Compound	Space group	Case	Theory	Result
orthorhombic Al₃IrZr₃	Cmcm	-	r2SCAN	imaginary part of the dielectric constant due to interband transitions at 0.5 eV 59; imaginary part of the dielectric constant due to interband transitions at 0.75 eV 40; imaginary part of the dielectric constant due to interband transitions at 1 eV 31; imaginary part of the dielectric constant due to interband transitions at 1.25 eV 27; imaginary part of the dielectric constant due to interband transitions at 1.5 eV 21; imaginary part of the dielectric constant due to interband transitions at 2 eV 18
monoclinic ErLiO₂	-	-	r2SCAN	electron effective mass 0.47 m_0
C17H16N2O3	P-1	-	HSE06	computed direct band gap 1.99 eV; computed band gap including spin-orbit coupling 1.99 eV
CaV4O8	C2/m	-	r2SCAN+U	shear modulus μ 45.1 GPa; E 116 GPa; Poisson's ratio σ 0.28; D_calc 3.75 g/cm³; hydrostatic bulk modulus 81.5 GPa; universal anisotropy index A^U 2.3
MnFeAs4	P2/m	-	r2SCAN	g(EF) 0.088 per eV per atom
BaCaMgP2	Cmc21	-	r2SCAN+rVV10	electron effective mass along [100] 0.19 m_0; electron effective mass along [001] 0.73 m_0; me* along b 0.97 m_0
hexagonal B₂Co₃Er	P6/mmm	-	r2SCAN	elastic constant C11 414 GPa; elastic constant C12 102 GPa; elastic constant C13 141 GPa; elastic constant C33 353 GPa; elastic constant C44 149 GPa
cubic AuCaScSn	F4̄3m	197Au Mössbauer spectroscopy	r2SCAN	quadrupole splitting ΔEQ of Au 0.00 mm/s